According to r²SCAN+rVV10, a gain peak (mostly the bend of OH bonded to Hf and Si) in the infrared difference spectrum (after less before, reacting groups only, field normal to the surface, 20 cm-1 line width) of the step O-HfI3* + H → O-HfI2* + HI (earlier: HfI4 binds at O-H and loses I as HI) on low-cristobalite SiO2(101) (single-silanol coverage: 4.9 nm⁻²) (lateral cell size 1.6 nm²) (remark: such values missed their lab check in r2SCAN+rVV10; the product may have lower forms) has a harmonic vibrational frequency of 1125 cm-1.